Computed values

Si₂N₂O in Cmc2₁, Zn-on-Si substitution, charge -1, spin 1/2, about C1 symmetry, nucleus: N with 2 Si at 1.65 to 1.67 Å and 1 Zn at 1.93 Å, 3.02 Å from the atom with the most spin by DFT-HSE06 -> isotropic ¹⁴N hfcc 12.1 MHz, ¹⁴N anisotropic hyperfine constant b (A∥ = a + 2b) 2.89 MHz, ¹⁴N nuclear quadrupole coupling constant -1.73 MHz, EFG asymmetry (V_xx − V_yy)/V_zz 0.25, Voronoi atomic spin population ρ 0.055 electrons, N_s↑ − N_s↓ in the atom's PAW sphere 0.005 electrons
beta-Si3N4 in P63/m, vacancy of N, charge 0, spin 1/2, on the N site with 3 Si at a mean 1.73 Å, about Cs symmetry, nucleus: N with 3 Si at 1.72 to 1.75 Å, 4.59 Å from the atom with the most spin by DFT-HSE06 -> isotropic ¹⁴N hfcc 19.8 MHz, ¹⁴N anisotropic hyperfine constant b (A∥ = a + 2b) 2.85 MHz, ¹⁴N nuclear quadrupole coupling constant -2.24 MHz, EFG asymmetry (V_xx − V_yy)/V_zz 0.13, Voronoi atomic spin population ρ 0.058 electrons, N_s↑ − N_s↓ in the atom's PAW sphere 0.007 electrons
GaN, pair made of an O-on-N substitution and a Ga-site vacancy, charge -1, spin 1/2, about C1 symmetry, nucleus: N with 4 Ga at 1.94 to 1.96 Å, 2.97 Å from the atom with the most spin by r²SCAN on HSE06 geometries (remark: in a test radical the isotropic part was over 25% off the all-electron value) -> isotropic ¹⁴N hfcc 4.61 MHz, ¹⁴N anisotropic hyperfine constant b (A∥ = a + 2b) 2.10 MHz
BN in F-43m, vacancy of B, charge -1, spin 1, about Cs symmetry, nucleus: N with 4 B at 1.56 to 1.59 Å, 2.45 Å from the atom with the most spin, mean of 4 alike by r²SCAN on HSE06 geometries (remark: in a test radical the isotropic part was over 25% off the all-electron value) -> isotropic ¹⁴N hfcc 4.11 MHz, ¹⁴N anisotropic hyperfine constant b (A∥ = a + 2b) 1.33 MHz
4H-SiC, pair made of an As-on-Si substitution and a N interstitial defect, 4H polytype, charge +1, spin 1/2, on the quasi-cubic site of Si, about C1 symmetry, nucleus: N with 1 C at 1.35 Å and 2 Si at 1.70 to 1.72 Å, part of the defect, 1.35 Å from the atom with the most spin by r²SCAN on HSE06 geometries (remark: in a test radical the isotropic part was over 25% off the all-electron value) -> isotropic ¹⁴N hfcc 2.52 MHz, ¹⁴N anisotropic hyperfine constant b (A∥ = a + 2b) 4.87 MHz
α-Al₂O₃, N-on-O substitution, charge +2, spin 1/2, about C1 symmetry, nucleus: N with 1 O at 1.44 Å and 3 Al at 1.96 to 2.11 Å, part of the defect and with the most spin by r²SCAN on HSE06 geometries (remark: in a test radical the isotropic part was over 25% off the all-electron value) -> isotropic ¹⁴N hfcc 54.0 MHz, ¹⁴N anisotropic hyperfine constant b (A∥ = a + 2b) 39.1 MHz
ZnO, N-on-O substitution, charge +2, spin 1/2, about Cs symmetry, nucleus: N with 1 O at 1.36 Å and 3 Zn at 1.93 to 2.13 Å, part of the defect and with the most spin by DFT-HSE06 (remark: this charge is never the stable one) -> isotropic ¹⁴N hfcc 19.9 MHz, ¹⁴N anisotropic hyperfine constant b (A∥ = a + 2b) 27.2 MHz, ¹⁴N nuclear quadrupole coupling constant -5.38 MHz, EFG asymmetry (V_xx − V_yy)/V_zz 0.69, Voronoi atomic spin population ρ 0.510 electrons, N_s↑ − N_s↓ in the atom's PAW sphere 0.013 electrons
C in Fd3̄m, pair made of N on a lattice site and a H interstitial defect, charge +1, spin 1/2, about C3v symmetry, nucleus: N with 1 H at 1.07 Å and 3 C at 1.49 Å, part of the defect, 2.27 Å from the atom with the most spin by r²SCAN on HSE06 geometries (remark: in a test radical the isotropic part was over 25% off the all-electron value) -> isotropic ¹⁴N hfcc 58.0 MHz, ¹⁴N anisotropic hyperfine constant b (A∥ = a + 2b) 15.7 MHz
α-quartz SiO₂, pair made of a C-on-O substitution and a N-on-O substitution, charge 0, spin 1/2, about C1 symmetry, nucleus: N with 1 C at 1.45 Å and 2 Si at 1.75 to 1.76 Å, part of the defect, 1.45 Å from the atom with the most spin by DD-PBE0 on HSE06 geometries -> isotropic ¹⁴N hfcc 6.38 MHz, ¹⁴N anisotropic hyperfine constant b (A∥ = a + 2b) 9.20 MHz, ¹⁴N nuclear quadrupole coupling constant 3.13 MHz, Voronoi atomic spin population ρ 0.162 electrons
Si, pair made of As on a lattice site and a N interstitial defect, charge +1, spin 1/2, about C1 symmetry, nucleus: N with 3 Si at 1.74 to 1.79 Å, part of the defect, 1.74 Å from the atom with the most spin by r²SCAN on HSE06 geometries (remark: this charge is never the stable one; in a test radical the isotropic part was over 25% off the all-electron value) -> isotropic ¹⁴N hfcc 9.64 MHz, ¹⁴N anisotropic hyperfine constant b (A∥ = a + 2b) 1.00 MHz
AlN, pair made of a H interstitial defect and a N self-interstitial, charge +1, spin 1/2, about C1 symmetry, nucleus: N with 4 Al at 1.85 to 1.90 Å, 2.77 Å from the atom with the most spin by DD-PBE0 on HSE06 geometries -> isotropic ¹⁴N hfcc 3.86 MHz, ¹⁴N anisotropic hyperfine constant b (A∥ = a + 2b) 1.39 MHz, ¹⁴N nuclear quadrupole coupling constant -0.45 MHz, Voronoi atomic spin population ρ 0.023 electrons